r²SCAN predicts that orthorhombic Ga2GeRh (#63) has a L* of 80, a CIE 1976 a* coordinate of 2, a yellowness (b*) of 0.00 and a C* (CIELAB color) of 2.
r²SCAN predicts that rhombohedral Ga5Y2Zn12 (#166) has a L* of 86, a CIE 1976 a* coordinate of 1, a yellowness (b*) of -3 and a C* (CIELAB color) of 3.
r²SCAN gives orthorhombic AgIn4PtSr2 (#38) a L* of 79, a CIE 1976 a* coordinate of 1, a yellowness (b*) of -1 and a C* (CIELAB color) of 1.
r²SCAN gives hexagonal HfMnSi (#189) a L* of 77, a CIE 1976 a* coordinate of 0.00, a yellowness (b*) of 8 and a C* (CIELAB color) of 8.
r²SCAN gives tetragonal PtRu2Y3 (#123) a L* of 75, a CIE 1976 a* coordinate of 7, a yellowness (b*) of 5 and a C* (CIELAB color) of 8.
r²SCAN gives TaV2 Laves phase (#227) a L* of 84, a CIE 1976 a* coordinate of -1, a yellowness (b*) of -1 and a C* (CIELAB color) of 1.
r²SCAN predicts that orthorhombic AlAu5Pd2 (#55) has a L* of 80, a CIE 1976 a* coordinate of 2, a yellowness (b*) of 5 and a C* (CIELAB color) of 6.
r²SCAN gives hexagonal N2SZr3 (#194) a L* of 89, a CIE 1976 a* coordinate of -2, a yellowness (b*) of 6 and a C* (CIELAB color) of 6.
r²SCAN gives orthorhombic Al5Zn (#38) a L* of 97, a CIE 1976 a* coordinate of 0.00, a yellowness (b*) of 0.00 and a C* (CIELAB color) of 0.00.
r²SCAN predicts that Ca2Au3ZnGe4 (P-4m2) has a L* of 73, a CIE 1976 a* coordinate of 3, a yellowness (b*) of -3 and a C* (CIELAB color) of 4.
r²SCAN gives tetragonal ordered CaMg0.5Zn1.5Ga2 (#115) a L* of 81, a CIE 1976 a* coordinate of 1, a yellowness (b*) of 1 and a C* (CIELAB color) of 2.
r²SCAN gives Sc4AuZn3 (P4/mmm) a L* of 73, a CIE 1976 a* coordinate of 2, a yellowness (b*) of 4 and a C* (CIELAB color) of 4.
r²SCAN predicts that Sr3In4Ge4 (Immm) has a L* of 81, a CIE 1976 a* coordinate of 0.00, a yellowness (b*) of 1 and a C* (CIELAB color) of 1.
r²SCAN predicts that orthorhombic Cu6LaMg6 (#71) has a L* of 85, a CIE 1976 a* coordinate of 1, a yellowness (b*) of 6 and a C* (CIELAB color) of 6.
r²SCAN predicts that CeFe2P2 (I4/mmm) has a L* of 76, a CIE 1976 a* coordinate of 3, a yellowness (b*) of 9 and a C* (CIELAB color) of 9.
r²SCAN predicts that Pd2CuAg (P4/mmm) has a L* of 81, a CIE 1976 a* coordinate of 1, a yellowness (b*) of 6 and a C* (CIELAB color) of 7.